First-principles data

Cr$_{3}$Si$_{4}$ [I4/mmm] (compare: elements) was studied in BEEF-vdW, where its E$_{f}$ (BEEF-vdW) equals -0.294 eV per atom and its standard deviation σ$_{BEEF}$ of the formation energy E$_{f}$ equals 0.260 eV per atom.